- tetragonal BiMgSbO6 (space group P4_2nm, tetragonal): r2SCAN shear modulus 86 GPa, Young's modulus 220 GPa
- Ca2Cu2Ga (space group Immm): r2SCAN shear modulus 29 GPa, Young's modulus 73 GPa
- rhombohedral Na2NbSbO6 (space group R-3, rhombohedral): r2SCAN shear modulus 43 GPa, Young's modulus 111 GPa
- cubic ordered ScSb0.25As0.75 (space group Pm-3m, cubic): r²SCAN+rVV10 shear modulus 56 GPa, Young's modulus 138 GPa
- YBi3(AsO4)4 (space group P-4): r²SCAN+rVV10 shear modulus 55 GPa, Young's modulus 147 GPa
- tetragonal Y5Si3 (space group I4/mcm, tetragonal): PBEsol shear modulus 41 GPa, Young's modulus 102 GPa
- rhombohedral Rh4Pd2Pt (space group R-3m, rhombohedral): PBEsol shear modulus 115 GPa, Young's modulus 301 GPa
- monoclinic LaGd5Al6O18 (space group P2_1/m, monoclinic): r2SCAN shear modulus 122 GPa, Young's modulus 305 GPa
- KNaGa2Ti4O12 (space group P21/m): r²SCAN+rVV10 shear modulus 38 GPa, Young's modulus 97 GPa
- Tl2ThTe3 (space group Pnma): r²SCAN+rVV10 shear modulus 13 GPa, Young's modulus 34 GPa
- rhombohedral ordered BaTe0.5Se0.5 (space group R-3m, rhombohedral): r²SCAN+rVV10 shear modulus 21 GPa, Young's modulus 52 GPa
- rhombohedral NaInS2 (space group R-3m, rhombohedral): r²SCAN+rVV10 shear modulus 35 GPa, Young's modulus 86 GPa
- Zr8GeSi7 (space group Pm): r2SCAN shear modulus 96 GPa, Young's modulus 236 GPa
- orthorhombic Li3Ta8Ir8Al3Sn5 (space group Pmm2, orthorhombic): PBEsol shear modulus 90 GPa, Young's modulus 233 GPa
- tetragonal MgCdZn2Se4 (space group I-4, tetragonal): r2SCAN shear modulus 22 GPa, Young's modulus 58 GPa
- tetragonal SrNb2O3 (space group I4/mmm, tetragonal): r2SCAN shear modulus 72 GPa, Young's modulus 189 GPa